Formula	System	Method	Remark	Result
a Ge dangling bond (backed by three O) with added Cl near the interface of GeO2 on Ge(001)	3.6 Å into the amorphous GeO2 from interface 2	HISS	one site in one model; a nearby site is lower; a lower state of another sort isn't counted; the site was built around H, so may be tight; a lower structure may be missing; not checked against measurements	passivation energy relative to Cl$_{2}$ molecules (negative if exothermic) with the Fermi level at Ge midgap -2.33 eV; energy change on passivation by HCl, giving off 1/2 H$_{2}$, with the Fermi level at the centre of the germanium band gap (negative if energy is released) -1.31 eV
a Si dangling bond (backed by three N) with added Cl near the interface of Si3N4 on the polar faces of Al0.25Ga0.75N	1.0 Å into the amorphous Si3N4 from interface 2, the N face, (000-1), of Al0.25Ga0.75N against Si3N4	HISS	one site in one model; the site was built around H, so may be tight; a lower structure may be missing; not checked against measurements	energy of reaction for passivation, with the atomic chemical potential fixed by Cl$_{2}$ molecules and E$_{F}$ at the centre of the Al$_{0.25}$Ga$_{0.75}$N band gap (negative if energy is released) -1.41 eV; reaction energy of passivation by HCl with 1/2 H$_{2}$ released (negative if exothermic), E$_{F}$ at mid-gap of Al$_{0.25}$Ga$_{0.75}$N -0.39 eV
Si2N2O on Si(001)	Si dangling bond (backed by three Si, a centre of the Pb family) with added Cl near the interface, 0.9 Å into the Si from interface 1	r²SCAN	one site in one model; the site was built around H, so may be tight; a lower structure may be missing; not checked against measurements	passivation energy relative to Cl$_{2}$ molecules (negative if exothermic) with the Fermi level at Si midgap -1.48 eV; energy change on passivation by HCl, giving off 1/2 H$_{2}$, with the Fermi level at the centre of the silicon band gap (negative if energy is released) -0.51 eV
an O vacancy with added Cl near the interface of SiO2 on Si(001) (model 2)	0.8 Å into the Si from interface 1	HSE06	one site in one model; not checked against measurements	passivation energy relative to Cl$_{2}$ molecules (negative if exothermic) with the Fermi level at Si midgap -0.50 eV; energy change on passivation by HCl, giving off 1/2 H$_{2}$, with the Fermi level at the centre of the silicon band gap (negative if energy is released) 0.48 eV